DFT results

WMoRu3Rh3 (space group Amm2) / DFT (r2SCAN) / room-temperature resistivity 13.4 μΩ cm
In2SeBr4 (space group I4/mmm) / DFT-PBEsol / maximum phonon frequency at Γ (simulation cell) 170.3 1/cm
SrInO6I (space group P312), on the lattice of RaInO6I / DFT-PBEsol / static dielectric constant κ 16.4
LaIr2B2N (space group I4/mmm) / HSE03 / density of states within about 0.2 eV of the Fermi energy 0.114 states/eV per atom / Hill shear modulus 105.4 GPa / aggregate Young's modulus Y (VRH) 276.6 GPa / C11 358.3 GPa / C12 197.7 GPa / C13 181.5 GPa